Calculated properties

Q: What does PBEsol give for TiAlB₄ (P6/mmm) (+3% biaxial strain in the (11-20) plane)?
A: The theoretical band gap is 0.0 eV.